Computed values

Formula	Case	Method	Remark	Phonon thermal conductivity at 300 K with the defect's mass mismatch but unchanged force constants [W m-1 K-1]	Phonon thermal conductivity at 300 K with defect-induced force-constant changes but no mass difference [W m-1 K-1]
diamond-cubic Ge	Ni_Ge defect, defect conc. 1E20/cm³, charge 0	PBEsol (partly with r²SCAN force constants) + T-matrix and Boltzmann transport	the same calculation in r2SCAN missed its lab check; rough, as its electronic state depends on the k-points; the host's gap nearly or wholly closes in this functional; rough, as an atom is too loosely held to be harmonic; the force constants are rough	49.4	16.5